DFT results

Pb5HgTe6 (C2/m, No. 12), (010) face, 20.3 Å film by HSE06 hybrid DFT -> theoretical band gap 0.52 eV